* (110)-oriented silicon in which every top surface atom carries one H atom, etch step (*Si)(*SiH)2Si(NH2) + H2O(g) → (*Si)(*SiH)Si(NH2)(OH) + *SiH2 (H2O breaking the Si-Si chain bond), 1.25 nm² cell: transition-state theory on HSE06-D3(BJ)//r2SCAN+rVV10 with a CCSD(T) cluster correction (remark: r2SCAN+rVV10 missed its lab check on barriers) log10(r/s⁻¹) for barrier crossing per vacant site from the gas at 1 Torr and 25 °C -34.9, log10(r/s⁻¹) for barrier crossing per vacant site from the gas at 1 Torr and 250 °C -19.2, log10(r/s⁻¹) for barrier crossing per vacant site from the gas at 1 Torr and 600 °C -10.7, log10(k/s⁻¹) for barrier crossing from the adsorbed state at 25 °C -29.1, log10(k/s⁻¹) for barrier crossing from the adsorbed state at 250 °C -12.1
* adlayer of atomic C on Al-terminated D023-ZrAl<sub>3</sub>(110), 1.47 nm² cell: rev-vdW-DF2 (remark: not checked against measurements) average formation energy per adsorbate with respect to CH<sub>4</sub> and H<sub>2</sub> gases, 0.7 adsorbates/nm² 1.89 eV
* ordered Hf<sub>0.5</sub>Zr<sub>0.5</sub>O<sub>2</sub> (space group Pc), Ga<sub>Hf</sub>–Al<sub>Hf</sub> center, polar orthorhombic phase, Hf and Zr in alternate (001) planes, charge -1, spin 1/2, about C1 symmetry, nucleus: Ga with 4 O at 1.90 to 1.96 Å, part of the defect, 2.76 Å from the atom with the most spin: PBEsol on HSE06 geometries (remark: this charge is never the stable one) ⁶⁹Ga quadrupolar coupling constant C<sub>Q</sub> 22.7 MHz, local spin population from Voronoi analysis -0.001 electrons
* α-cristobalite SiO<sub>2</sub>(101) with 4.9 Q3 silanols (single Si-OH) per nm², reaction O-SiHCl2* + H2O → O-SiHCl(OH)* + HCl (co-reactant's ligand exchange; following O-H* + SiHCl3 → O-SiHCl2* + HCl; the grafted Si is bonded to one O of the surface), 1.63 nm² cell: transition-state theory on ωB97M-V//r2SCAN+rVV10 (remark: r2SCAN+rVV10 missed its lab check on barriers) log10(rate/s⁻¹) per free site from the gas at 1 Torr, 100 °C 2.6, log10(rate/s⁻¹) per free site from the gas at 1 Torr, 200 °C 2.4, log10(rate/s⁻¹) per free site from the gas at 1 Torr, 300 °C 2.3, log10(rate/s⁻¹) per free site from the gas at 1 Torr, 400 °C 2.2, log10(k/s⁻¹) from the adsorbed state at 100 °C 6.5, log10(k/s⁻¹) from the adsorbed state at 200 °C 7.7
* amorphous 5:1:3 indium-gallium-zinc oxide, Zn atom (bonded to 4 O; 3.31 Å from the defect) at an O vacancy holding one H (charge -1; as H on metal; the missing O was bonded to 4 In; nearest metals In at 1.7 Å, In at 1.8 Å, In at 2.2 Å, In at 2.4 Å and Zn at 3.2 Å): LAK on r2SCAN geometries (remark: such values missed their lab check; a learned potential made the glass; it may ionize in a larger cell; metals trap two of the electrons, and in HSE06 such forms are almost never as stable as charge +1) ⁶⁷Zn quadrupole coupling C_Q (eQV_zz/h) 14.7 MHz
* amorphous In-Ga-Zn oxide (In:Ga:Zn = 3:2:1), Ga atom (neighbours O at 1.83, 1.83, 1.86 and 1.92 Å; nearest metal Zn at 2.90 Å; 2.47 Å from the defect) at interstitial H (charge +1; as a hydroxyl; nearest metals Ga at 2.5 Å, In at 2.6 Å, Ga at 2.6 Å, In at 2.7 Å and In at 2.8 Å): HSE06 on r2SCAN geometries (remark: such values missed their lab check; a learned potential made the glass) NQCC C_Q for Ga-71 21.1 MHz, EFG asymmetry parameter η 0.50
* Al<sub>2</sub>O<sub>3</sub> on the As-terminated (001) face of In<sub>0.5</sub>Ga<sub>0.5</sub>As, O atom (bonded to 3 Al at 1.76 to 1.87 Å; 3.2 Å from the defect's centre; 5.0 Å into the amorphous Al2O3 from the interface) at an O vacancy (charge 0; 2.8 Å into the amorphous Al2O3 from the interface) in a stack: PBEsol ΔSCF on HSE06 geometries (remark: atoms' shifts narrowly missed their lab check; one small model of the interface; the alloy is an ordered stand-in) core-hole relaxation contribution to the O 1s chemical shift vs. the defect-free a-Al<sub>2</sub>O<sub>3</sub> interior average -0.10 eV
* amorphous In2O3, In atom (neighbours O at 2.04, 2.14, 2.18, 2.21 and 2.45 Å; H at 1.87 Å; nearest metal In at 3.27 Å; 1.87 Å from the defect) at an O vacancy holding one H (charge -1; as H on metal; the missing O was bonded to 3 In; nearest metals In at 1.7 Å, In at 1.9 Å, In at 2.2 Å, In at 3.3 Å and In at 3.7 Å): HSE06 ΔSCF on r2SCAN geometries (remark: not checked against measurements; a learned potential made the glass; the structure isn't a minimum in HSE06; it may ionize in a larger cell; metals trap two of the electrons, and in HSE06 such forms are almost never as stable as charge +1; without the cell's charged background, about 0.2 eV higher per unit of positive charge) In 3d BE shift vs. mean In BE of the defect-free film -0.44 eV
* monoclinic ZrO<sub>2</sub> (space group P2<sub>1</sub>/c), N<sub>O</sub>–F<sub>O</sub> center, charge -1, spin 1/2, on the O site with 4 Zr at a mean 2.21 Å and the O site with 3 Zr at a mean 2.09 Å, about C1 symmetry, nucleus: O with 4 Zr at 2.14 to 2.27 Å, 3.87 Å from the atom with the most spin: r2SCAN on HSE06 geometries (remark: in a test radical the isotropic part was over 25% off the all-electron value) Fermi contact hyperfine coupling a<sub>iso</sub> of ¹⁷O -3.20 MHz, ¹⁷O anisotropic hfi parameter (A∥ − a)/2 -3.28 MHz
* the reaction NH3* + Br* → NH2* + HBr* on Si/Ti-terminated C54-TiSi2(131) (axes a < b < c): rev-vdW-DF2 breaking N-H bond distance at the TS 1.98 Å, d<sub>TS</sub>(H-Br), forming bond 1.49 Å, TS imaginary mode frequency with a frozen slab (absolute value) 172 cm⁻¹, q<sub>ads</sub>(TS), net Bader charge -0.74 e, zero-point energy contribution to the forward activation barrier -0.15 eV
* reaction Co(Me-amd)2(g) → Co(s) + C2H4(g) + C2H2(g) + 4 HCN(g) + 4 H2(g), Me-amd: N,N'-dimethylacetamidinate: r2SCAN+rVV10//rev-vdW-DF2 (remark: this method missed its lab check, putting depositions too far uphill) ΔE<sub>el</sub> for the reaction 10.03 eV, reaction Gibbs energy at 200 °C with all gaseous species at partial pressures of 1 bar 2.73 eV, reaction Gibbs energy at 300 °C with all gaseous species at partial pressures of 1 bar 1.48 eV, reaction Gibbs energy at 400 °C with all gaseous species at partial pressures of 1 bar 0.22 eV
* amorphous 5:1:6 indium-gallium-zinc oxide, O atom (bonded to 2 In, 1 Ga and 1 Zn; to 1 In, 1 Ga and 1 Zn without the defect; 3.23 Å from the defect) at interstitial H (charge +1; as a hydroxyl; nearest metals In at 2.6 Å, In at 2.7 Å, In at 2.7 Å, Zn at 2.9 Å and Ga at 2.9 Å): LAK on r2SCAN geometries (remark: such values missed their lab check; a learned potential made the glass; includes a lasting rearrangement of the glass) electric quadrupole coupling constant C_Q of the O-17 nucleus -1.69 MHz
* amorphous In-Ga-Zn oxide (In:Ga:Zn = 1:3:2), O atom (bonded to 2 Ga and 1 Zn; 2.98 Å from the defect) at interstitial H (charge -1; as H on metal; nearest metals Zn at 1.8 Å, In at 2.0 Å, Zn at 2.6 Å, Ga at 2.8 Å and Ga at 2.9 Å): HSE06 on r2SCAN geometries (remark: such values missed their lab check; a learned potential made the glass; usually not the lowest form at this charge) electric quadrupole coupling constant C_Q of the O-17 nucleus 5.72 MHz
* OH-terminated α-Al<sub>2</sub>O<sub>3</sub>(0001) with 15.3 bridging OH nm⁻², band of the antisymmetric Hf-O stretch of O bonded to two Al and Hf (mixed with the skeletal bend at Al bonded to six O; the higher in wavenumber of 2 such; one mode per cell) at the reacting site after the step O-H* + (O)2HfCl2* → (O)3HfCl* + HCl (earlier: HfCl4 binds at O-H and loses Cl as HCl, then the grafted group loses Cl as HCl to another O-H), 1.4 nm² cell: r2SCAN+rVV10 (remark: such values missed their lab check in r2SCAN+rVV10; the product may have lower forms; less sure, as it couples to atoms that were held) ν̃_harm 794 cm⁻¹, harmonic frequency with H replaced by D 791 cm⁻¹
* interstitial B at the Σ9 (221)[1-10] symmetric tilt grain boundary in CsCl-type NiAl, one B atom per 0.25 nm² of boundary, pulled along its normal at 0 K with the lateral lattice held, 56-site bicrystal 4.0 Å across at its narrowest with boundaries 14 Å apart: RPBE (remark: not checked against measurements; a lower structure of the boundary may exist; the boundary with B gave way in part first, so it may depend much on the loading steps) relative change in theoretical tensile strength from the clean GB -12.4 %
* A-La<sub>2</sub>O<sub>3</sub>, H<sub>i</sub>–Ge<sub>La</sub> center, charge +1, spin 1/2, about Cs symmetry, nucleus: Ge with 4 O at 1.86 to 1.93 Å, part of the defect and with the most spin: DD-PBE0 on HSE06 geometries (remark: this charge is never the stable one; the isotropic part lacks core polarization) isotropic ⁷³Ge hyperfine constant -580 MHz, b(⁷³Ge) (hyperfine tensor with A∥ = a + 2b) -12.2 MHz
* wurtzite AlN (space group P6<sub>3</sub>mc), V<sub>N</sub>–Hf<sub>Al</sub> center, charge +1, spin 1/2, about Cs symmetry, nucleus: N with 4 Al at 1.86 to 1.91 Å, 4.23 Å from the atom with the most spin, mean of 2 alike: r2SCAN on HSE06 geometries e²Qq/h (¹⁴N) 0.29 MHz, local spin population from Voronoi analysis 0.008 electrons
* CaCu9Cd2 (space group P4/mbm), r2SCAN structure: PBEsol + Boltzmann transport with a constant mean free path (remark: not checked against measurements) transverse orbital magnetoresistance Δρ/ρ at Bλ = 100 T nm (averaged over three axes) 9.2 %, transverse orbital magnetoresistance Δρ/ρ at Bλ = 1000 T nm (averaged over three axes) 120 %, relative resistivity change from orbital motion in a longitudinal magnetic field, averaged over three axes at Bℓ = 100 T nm 5.1 %, relative resistivity change from orbital motion in a longitudinal magnetic field, averaged over three axes at Bℓ = 1000 T nm 48 %
* outward diffusion of O at the Sc-terminated ScSi(010) surface, axes c < a < b, the most weakly bound atom of an adsorbed layer of 5.2 O atoms/nm² (3 per cell), with the others left on the surface, from its most stable site 2.15 to 4.3 Å deep to that up to 2.15 Å deep: rev-vdW-DF2 (remark: not checked against measurements; metastable, as a structure with a displaced host atom lies lower; the saddle leads to a state with a displaced host atom) overall activation barrier E<sub>a</sub> (not ZPE-corrected) 0.83 eV
* [Sr(C<sub>3</sub>H<sub>2</sub>O<sub>4</sub>)(H<sub>2</sub>O)<sub>7</sub>] in aqueous solution, square antiprismatic, singlet, ligand bound by 1 carboxyl O; ligand, in any protonation state: malonate: ωB97M-V/SMD//B3LYP-D4 with 12 explicit outer waters summed IAO partial charge of the outer waters 0.05 e
* Ti occupying Al sites at the coincidence-lattice interface of RuAl(110) against Ta-terminated TaN(0001) (WC structure), one solute atom per 1.51 nm², matched at 6:10 surface cells, rotated by 24.7°, TaN strained by 1.6% and -0.5%: r²SCAN (remark: this method missed its lab check; an idealized interface, with no sites tried inside the TaN; the host has moments that may be an artifact; the conductor would break within itself first) Rice-Wang strengthening energy per solute atom (positive = strengthening, negative = embrittling), solute remaining on the RuAl surface -0.10 eV, change in ideal work of separation per unit area on solute segregation, solute remaining on the RuAl surface -0.01 J/m^2
* amorphous In-Zn oxide (In:Zn = 2:1), Zn atom (bonded to 4 O; 3.19 Å from the defect) at an O vacancy with one H 4.4 Å away (charge -1; as H on metal; the missing O was bonded to 2 In and 2 Zn; the metals nearest to the vacant site are In at 1.8 Å, In at 2.0 Å, Zn at 2.2 Å, Zn at 3.2 Å and In at 3.5 Å): LAK on r2SCAN geometries (remark: such values missed their lab check; a learned potential made the glass; the structure isn't a minimum in HSE06; it may ionize in a larger cell; metals trap two of the electrons, and in HSE06 such forms are almost never as stable as charge +1) ⁶⁷Zn quadrupole coupling C_Q (eQV_zz/h) 8.5 MHz
* aqueous Si-N scission of Si(NH<sub>2</sub>)(OH)<sub>2</sub>-NHSiH<sub>3</sub> (SiN cluster model) by 2 HF, 3 further explicit waters, etchant at 1 mol/L, its parts already together, associative path: LC-ωPBE-D3(BJ)/SMD//B3LYP-D4 (remark: this method missed its lab check; no saddle was found, so a constrained structure stands in for it) ΔG(separated reactants → Si-N cleavage TS3) at 25 °C -20.9 kJ/mol
* rutile SnO<sub>2</sub>, Tc<sub>Sn</sub>, charge 0, spin 3/2, about D2h symmetry, nucleus: Tc with 6 O at 2.02 to 2.03 Å, part of the defect and with the most spin: PBEsol on HSE06 geometries (remark: not checked against measurements) ⁹⁹Tc nuclear quadrupole coupling constant (NQCC), eQV_zz/h -13.7 MHz